DFT results

1. cobalt monosilicide [P213, no. 198], Co-site vacancy (V_{Co}): r2SCAN + dilute-defect thermodynamics with r2SCAN vibrations (remark: this method missed its lab check on diffusion in compounds; the vibrations' electronic state is unsure) base-10 logarithm of the equilibrium number of defects per lattice site at 400 °C in the stoichiometric compound -7.7, log10 of the equilibrium defect concentration per lattice site at 400 °C with 0.2 at.% excess Co -10.3, log10 of the equilibrium defect concentration per lattice site at 400 °C with 0.2 at.% excess Si -2.4
2. layered hexagonal (held flat) GaN with Be on 12.5% of the cation sites and compensating vacancies on 4.17% of the N sites, stress-free, one quasi-random Ga42Be6N46 cell: r2SCAN+rVV10 cell volume divided by the number of cation sites 21.72 Å^3, axial ratio 1.427
3. the gas-phase dissociative ionization e⁻ + SiH2=NH → SiH2⁺ + NH + 2 e⁻, parent molecule: silanimine: PBE0-D3(BJ)//ωB97X-D3(BJ) (remark: not checked against measurements) thermochemical threshold at 0 K 13.52 eV
4. the reaction RuF5* + SiH3* → RuF4* + SiH3F* on Ru/Si-terminated CsCl-type RuSi(110): r2SCAN+rVV10//rev-vdW-DF2 (remark: this method puts whole depositions too far uphill) surface reaction energy ΔE, each adsorbate in its own cell -1.03 eV
5. reaction Si(CH3)(N(CH3)2)* → N(CH3)2* + SiCH3* on Mo(110): harmonic transition-state theory on r2SCAN+rVV10//rev-vdW-DF2 (remark: the same calculation in rev-vdW-DF2 missed its lab check on barriers) log10 k_fwd (s⁻¹) at 200 °C 10.4, log10 k_fwd (s⁻¹) at 300 °C 10.9, log10 k_fwd (s⁻¹) at 400 °C 11.2, log10(k_rev/s⁻¹) at 300 °C, per site at unit coverages 4.4
6. gaseous MnCp(CO)2(PMe3): PBE0-D3(BJ) r_min(Mn–C), centre to ligand 1.755 Å, maximum Mn-C distance between the central atom and its ligands 2.134 Å, central-atom-to-ligand Mn-P distance 2.187 Å, q_IAO of the central Mn 0.46 e, Bader charge of the central Mn atom 0.82 e
7. gas-phase dissociation GaMe(hfac) → GaMe + hfac, hfac: hexafluoroacetylacetonato: ωB97M-V//ωB97X-D3(BJ) (remark: not checked against measurements) bond cleavage energy at 0 K 3.24 eV
8. amorphous Si2N2O with 1.7 NH2, 3.4 OH and 3.4 NH per nm², surface Si atom (bonded to O and 3 N; 3.4 Å below the surface's top heavy atom; one of 3 alike): r2SCAN ΔSCF on r2SCAN+rVV10 geometries (remark: its lab check passed, but had no case like this; one small patch, and a learned potential made the glass; the surface is metastable, as it has a lower form) Si 2p3/2 binding energy (referenced to the vacuum level, calibrated to one measured line) 106.54 eV, EB(Si 2p3/2) − EB(substrate Si 2p3/2) -0.12 eV, initial-state contribution to the substrate-referenced silicon 2p3/2 binding-energy shift -0.11 eV, final-state (screening) contribution to the Si 2p3/2 binding energy shift from the substrate line -0.01 eV